Calculated properties

Within r2SCAN meta-GGA, a Ga atom (bonded to 4 O; 2.21 Å from the defect) at an O vacancy holding one H (charge -1; as H on metal; the missing O was bonded to 3 In and 1 Ga; nearest metals Ga at 1.5 Å, Zn at 1.9 Å, Ga at 2.2 Å, Zn at 3.2 Å and Ga at 3.3 Å) in amorphous InGaZnO4 (remark: such values missed their lab check; a learned potential made the glass; metals trap two of the electrons, and in HSE06 such forms are almost never as stable as charge +1) is found to have a C_Q(⁷¹Ga) of 24.4 MHz and an asymmetry parameter of the nuclear quadrupole interaction of 0.64.